{"compound": "MoRh2", "space_group": "Pnma, orthorhombic", "system": "(001) slab, 4.1 Å film", "method": "BEEF-vdW", "work function Φ [eV]": 4.4}
{"compound": "Ni12Pt2Si7", "space_group": "P-6, hexagonal", "system": "neutral missing Si atom (site 1 of 3), 42-atom cell, from the pure elements", "method": "DFT (PBEsol)", "formation energy [eV]": 3.2}
{"compound": "InPd3", "space_group": "Pm-3m, cubic", "system": "(311) slab, 7.2 Å film", "method": "DFT (PBEsol)", "work function Φ [eV]": 4.7}
{"compound": "Cd3LiO4Rb", "space_group": "Cm, monoclinic", "system": "(010) slab, 3.7 Å film", "method": "DFT (r2SCAN)", "remark": "doubtful: it includes the strain energy of another functional's geometry", "surface energy [J/m²]": 0.6}